Within PBEsol on HSE06 geometries, an O vacancy (charge +1; spin moment 1 μB; 0.6 Å into the amorphous SiO2 from the interface; nearest its centre are Si at 1.5 Å, Si at 1.6 Å and O at 2.2 Å) in a stack of SiO₂ film on (112̄0)-oriented 4H-SiC (remark: atoms' shifts narrowly missed their lab check; one small model of the interface) is found to have a defect-induced initial-state Si 2p core-level shift for one atom 2.8 Å from the defect center of 0.51 eV, a defect-induced C 1s BE shift without final-state effects (mean of 2 atoms 2.9 Å from the defect center) of 0.74 eV, a defect-induced initial-state O 1s core-level shift for one atom 3.0 Å from the defect center of 0.51 eV, a defect-induced initial-state C 1s core-level shift for one atom 3.1 Å from the defect center of 0.68 eV, a defect-induced initial-state C 1s core-level shift for one atom 3.4 Å from the defect center of 0.80 eV and a defect-induced initial-state O 1s core-level shift for one atom 3.4 Å from the defect center of 0.38 eV.